formula  case  theory  remark  precursor-state adsorption energy before reaction (negative = bound) [eV]  overall reaction energy, from separated reactants to separated products [eV]  overall reaction energy at the best site found, separated reactants to separated products [eV]  reaction energy to the adsorbed product state, referenced to the separated reactants, before desorption [eV]  energy cost of desorbing the gaseous product from the surface [eV]
hydroxylated bixbyite In2O3(111) with 3.4×10¹⁴ cm⁻² bridging OH groups  reaction O-H* + GaMe3 → O-GaMe2* + CH4 (first ligand exchange), slab model with a 1.78 nm² lateral cell  ωB97M-V//r2SCAN+rVV10  not checked against measurements  -1.54  -1.43  -2.05  -1.66  0.23